Simulation summary

tetragonal Ca3In2O6 in I4/mmm, external pressure of 6 GPa by LDA => mean atomic volume 13 Å^3/atom
orthorhombic Li2SiSSe2 in Cmc21, at the lattice parameters of Li2GeSSe2 by HSE => computed bandgap 3.3 eV
rhombohedral CaY2SnO6 in R3 by HSE => length of lattice vector a 5.664 angstrom, length of lattice vector c 14.95 angstrom, crystallographic density Dx 5.188 g/cm3, mean nearest-neighbour (NN) spacing 2.133 angstrom, shortest O nearest-neighbour distance 2.063 angstrom, longest O bond length in the first coordination shell 2.462 angstrom
trigonal MgHgSe2 in P3m1 by r²SCAN => formation energy from the elements -0.9 eV atom⁻¹